Computed values

amorphous oxide of Ga and Zn in the atomic ratio 2:1, Ga atom (bonded to 4 O; 2.67 Å from the defect) at interstitial H (charge -1; as a hydroxyl; nearest metals Zn at 2.2 Å, Zn at 2.5 Å, Ga at 2.5 Å, Ga at 2.7 Å and Ga at 2.7 Å) by HSE06 on r²SCAN geometries (remark: such values missed their lab check; a learned potential made the glass; the structure isn't a minimum in HSE06; metals trap two of the electrons; includes a lasting rearrangement of the glass) → quadrupole coupling C_Q of ⁷¹Ga 20.7 MHz
amorphous oxide of Ga and Zn in the atomic ratio 5:1, Ga atom (neighbours O at 1.83, 1.83, 1.84 and 1.85 Å; nearest metal Ga at 3.03 Å; 2.19 Å from the defect) at an O vacancy (charge +2; the missing O was bonded to 3 Ga; nearest metals Ga at 2.0 Å, Ga at 2.2 Å, Ga at 2.2 Å, Ga at 3.1 Å and Ga at 3.6 Å) by LAK on r²SCAN geometries (remark: such values missed their lab check; a learned potential made the glass) → quadrupole coupling C_Q of ⁷¹Ga 19.7 MHz, field-gradient asymmetry η 0.25
amorphous oxide of In and Ga in the atomic ratio 1:5, Ga atom (bonded to 4 O; to 5 O without the defect; 3.87 Å from the defect) at an O vacancy (charge +2; the missing O was bonded to 3 Ga; nearest metals Ga at 2.1 Å, Ga at 2.5 Å, Ga at 2.8 Å, Ga at 3.1 Å and Ga at 3.2 Å) by LAK on r²SCAN geometries (remark: such values missed their lab check; a learned potential made the glass) → quadrupole coupling C_Q of ⁷¹Ga 24.5 MHz
a-Ga2O3, Ga atom (bonded to 5 O; 3.58 Å from the defect) at an O vacancy holding one H (charge +1; as H on metal; the missing O was bonded to 3 Ga; nearest metals Ga at 1.9 Å, Ga at 2.0 Å, Ga at 2.4 Å, Ga at 2.8 Å and Ga at 3.6 Å) by HSE06 on r²SCAN geometries (remark: such values missed their lab check; a learned potential made the glass; the sign means little, as η is near 1) → quadrupole coupling C_Q of ⁷¹Ga -20.4 MHz